Computed values

crystal & case & theory & remark & 1σ site-to-site variation in initial-state ΔBE(W 4f) [eV] \\
\hline
amorphous HfO2 sandwiched between two W(110) electrodes & mean line of the regular W atoms inside the electrode in a stack & PBEsol on r2SCAN geometries & one small model of the interface; the stack has a lower, rebuilt form & 0.01 \\